LaRuZn, (10-10) slab, film thickness ~12 Å, plane indexed on the ordered lattice, Pr replacing the outermost La atoms; PBEsol; WF: 3.42 eV
CaZn2Al2 (I4/mmm); r2SCAN; DOS within ~0.4 eV of EF: 0.330 states/eV per atom
Sc2CoAs (Amm2), (110) surface, 7.8 Å film; r²SCAN+rVV10; ionization potential: 3.87 eV
In2Te (P-3m1), I substituting for Te, 1 in 9; r2SCAN; lattice parameter a: 4.463 Å; unit-cell parameter c: 5.539 Å; avg. dopant–NN distance (6 neighbors): 3.253 Å; relative change in volume per atom: 2.575 %
Ba2GaSn6 (Fm-3m), (110) surface, 10.8 Å film; r2SCAN; theoretical E_gap: 0.00 eV
ScZr2Al (P4/mmm), Hf incorporated on the Zr sublattice, 1 out of 16; WC; DOS within ~0.4 eV of EF: 0.936 states/eV per atom
K3NbO2S2(110) (Fmm2), slab thickness = 13.7 Å; HSE06; theoretical direct gap Eg,dir: 3.870 eV
Sc2Zn (I4/mmm); PET-OMat-S (machine-learned potential); bulk modulus: 61 GPa
MgTi2Ir2Co2Al (P-4m2), Cd substituting for Al, 1 in 4; r2SCAN; substitution energy E_sub: 2.60 eV
BaLaNO(100) (Pca21), slab thickness = 11.1 Å; HISS; theoretical direct gap Eg,dir: 1.679 eV
Ag2GeSTe2(100) (Cmc21), slab thickness = 13.0 Å; HSEsol; electron affinity: 4.32 eV
CaHfGeO5 (C2/c); HSE06; theoretical maximum gap around the Fermi energy: 5.627 eV; theoretical energy of the lowest unoccupied state relative to the highest occupied state: 5.627 eV
Pt7Cu (Fm-3m); BLYP; DOS within ~0.4 eV of EF: 1.178 states/eV per atom
MgV2O4 (Imma), Sb incorporated on the Mg sublattice, 1 out of 4; r2SCAN; lattice parameter a: 5.900 Å; b-axis length: 6.059 Å; unit-cell parameter c: 8.630 Å; avg. dopant–NN distance (6 neighbors): 2.225 Å; relative change in volume per atom: 5.022 %
Ag2HgBr4 (I-4); PBEsol; theoretical E_gap: 1.05 eV
Y4ScSe7 (Cm), neutral Sc-on-Y antisite defect (site 2 of 4), 36-atom simulation cell; PBEsol; DOS within ~0.4 eV of EF: 0.245 states/eV per atom